First-principles data

Sr5Ti2N6 (C2/c); DFT (r2SCAN); elastic shear modulus: 30.7 GPa; Young's modulus (Y): 80.8 GPa; Poisson's coefficient ν: 0.31; crystallographic density D_x: 4.27 g/cm3; B: 69.4 GPa; universal anisotropy index A^U: 0.75
Mg3InGaO6 (R3m); DFT (r2SCAN); elastic shear modulus: 58.8 GPa; Young's modulus (Y): 156 GPa; Poisson's coefficient ν: 0.33; crystallographic density D_x: 4.55 g/cm3; B: 150 GPa; universal anisotropy index A^U: 0.10
Y5IrAg4 (P4/mmm); DFT (r2SCAN); elastic shear modulus: 30.1 GPa; Young's modulus (Y): 80.4 GPa; Poisson's coefficient ν: 0.33; crystallographic density D_x: 7.72 g/cm3; B: 80.9 GPa; universal anisotropy index A^U: 0.16
Bi2Fe2Al2O9 (Pbam); r²SCAN+U; elastic shear modulus: 60.5 GPa; Young's modulus (Y): 151 GPa; Poisson's coefficient ν: 0.25; crystallographic density D_x: 6.20 g/cm3; B: 100 GPa; universal anisotropy index A^U: 0.35